DFT results

gas-phase dissociative electron attachment e⁻ + SeH(OEt) → SeH + OEt⁻ / B2GP-PLYP-D3(BJ)//ωB97X-D3(BJ) (remark: not checked against measurements) / thermochemical threshold energy at 0 K 0.52 eV
CH3CHCHC* → CH3CCHC* + H* on Ni/Si-terminated NiSi(111) / rev-vdW-DF2 / C-H distance in the transition state (breaking bond) 1.51 Å / magnitude of the transition state's imaginary frequency (rigid slab) 903 cm-1 / net Bader charge on the adsorbate in the transition state -2.18 e / zero-point correction to the forward barrier -0.18 eV
the reaction Rh(acac)(cod)* → Rh(cod)* + acac* on Rh(111) precovered with 5.1 H per nm², 1.57 nm² cell, acac: acetylacetonate, cod: 1,5-cyclooctadiene / harmonic transition-state theory on RPBE//rev-vdW-DF2 (remark: DFT didn't follow the whole path; an earlier saddle may be higher; may be too fast, as any rise to the separated fragments isn't counted; the reactant is unbound in this method, so this means little) / log10 of the forward rate constant in s⁻¹ (200 °C) 11.2 / log10 of the forward rate constant in s⁻¹ (300 °C) 11.7 / log10 of the forward rate constant in s⁻¹ (400 °C) 12.0
H-covered Si(111), reaction GeH4(g) + H* → GeH3* + H2(g) (exchange with a surface group; the molecule's Ge atom gives one of its own H atoms to the leaving group, and takes the surface's) at a surface Si atom, 1.15 nm² cell / RPBE//r2SCAN+rVV10 (remark: not checked against measurements; the saddle covers only part of the step) / activation barrier (from the adsorbed state) 1.98 eV / transition-state energy (relative to the separated reactants) 2.07 eV / reverse barrier (from the adsorbed products) 2.13 eV / overall barrier (largest rise from any state to a later one, desorption included) 2.07 eV
gas-phase ion-pair formation e⁻ + BEtCl2 → BCl2⁻ + C2H5⁺ + e⁻ / B2GP-PLYP-D3(BJ)//ωB97X-D3(BJ) (remark: not checked against measurements) / thermochemical threshold energy at 0 K 11.17 eV
Si2N2O (space group Cmc21), Cu on Si's site, charge +1, spin 2, about C1 symmetry, nucleus: Si with 1 O at 1.61 Å and 3 N at 1.71 to 1.74 Å, 3.15 Å from the atom with the most spin, mean of 2 alike / DD-PBE0 on HSE06 geometries / net spin on the atom (in its Voronoi cell) 0.002 electrons
gas-phase reaction Ni(dmap)2 + H → Ni(CH3N(CH3)CH2C(CH3)O)(dmap) + H2, dmap: 1-dimethylamino-2-propoxide / ωB97X-D3(BJ) / C-H distance (reacting bond in the first reactant) 1.12 Å / C-H Mayer bond order (reacting bond in the first reactant) 0.91 / Hirshfeld charge on the Ni in the first reactant 0.17 e / Hirshfeld charge on the C at the reaction site in the first reactant 0.00 e
the reaction MoOCl4(g) + 2 SiCl4(g) + 7 H2(g) → MoSi2(s) + 12 HCl(g) + H2O(g) / r2SCAN+rVV10//rev-vdW-DF2 (remark: this method missed its lab check, putting depositions too far uphill) / electronic reaction energy 5.49 eV / reaction free energy with each gas at 1 bar (200 °C) 3.31 eV / reaction free energy with each gas at 1 bar (300 °C) 2.81 eV / reaction free energy with each gas at 1 bar (400 °C) 2.33 eV